Computed values

CsYbI$_3$ [Pnma] by r²SCAN+rVV10 (remark: doubtful: it includes the strain energy of another functional's geometry) -> formation energy -2.02 eV per atom
IrAgGe2 [Pmn21] by optB88-vdW (remark: doubtful: it includes the strain energy of another functional's geometry) -> formation energy 0.09 eV per atom